Computed values

1. Ce-alloyed polar Pca2₁ Hf$_{0.5}$Zr$_{0.5}$O$_{2}$ with Ce on 6.25% of cation sites, coherent with the (111) plane of the polar phase at 0% biaxial strain, in its own most stable orientation, one SQS supercell (Hf$_{15}$Zr$_{15}$Ce$_{2}$O$_{64}$): HSE06 on r2SCAN+rVV10 geometries (remark: not checked against measurements) energy relative to the polar Pca21 film 0.0 meV per formula unit
2. monoclinic (P21/c) Hf0.5Zr0.5O2 with Sc on 6.25% of the cation sites and compensating vacancies on 1.56% of the O sites, clamped to the polar phase's (001) plane at +1% biaxial strain, in its own lowest orientation, one quasi-random Hf15Zr15Sc2O63 cell: DFT (PBEsol) (remark: not checked against measurements) energy relative to the polar Pca21 film -53.1 meV per formula unit